Simulation summary

Task: estimate the PBEsol ΔSCF on r²SCAN+rVV10 geometries result for a surface Zn atom (bonded to 3 O, and to O of the adsorbate; 0.8 Å below the adsorbate-free surface's top heavy atom) beside intact adsorbed MoO2Cl2 on a-InGaZnO4 functionalized with OH at 6.9 groups/nm² (adsorbed at a surface density of 0.86 × 10¹⁴ per cm²) (remark: its lab check passed, but had no case like this; one small patch, and a learned potential made the glass; the surface is metastable, as it has a lower form; partly dissociated, with a bond stretched by over 18%; at best metastable, as a reacted form is lower; a bond of the surface opens).
Answer: core-level Zn 2p3/2 binding-energy shift (relative to the substrate's own line) 0.23 eV

Task: estimate the HSE06 ΔSCF on r²SCAN+rVV10 geometries result for a surface Zn atom (bonded to 3 O; 1.6 Å below the adsorbate-free surface's top heavy atom; one of 2 alike) beside intact adsorbed aniline on (0001) face of wurtzite-structure ZnO after hydroxylation, carrying 5.6 OH bridges per nm² (adsorbed at a surface density of 0.92 × 10¹⁴ per cm²) (remark: the slab has an unscreened polarization field; the slab's own field lowers the top's lines by roughly 0.2 eV against the substrate's; a bond of the surface opens).
Answer: core-level Zn 2p3/2 binding-energy shift (relative to the substrate's own line) 0.80 eV